First-principles data

crystal	symmetry	system	method	surface energy [J/m2]
(001)-oriented Rb2HfO3 surface	P21	-	r2SCAN	0.2
BaZn2N2	I41/amd	(112) surface	r2SCAN	0.9
NF3	I-43m	(100) surface, another cut	r2SCAN+rVV10	0.1
(2-1-19)-oriented HfGeCl6 surface	R3	-	r2SCAN	0.0
(101)-oriented ordered TiGe0.75Si0.25O4 surface	P-42m	-	r2SCAN	1.0
PbIn8O8	Fm-3m	(111) surface	r2SCAN	0.5
Cs2KFeF6	Fm-3m	(110) surface	r2SCAN	0.4
(110)-oriented MoOF4 surface	P4/n	-	r2SCAN	0.0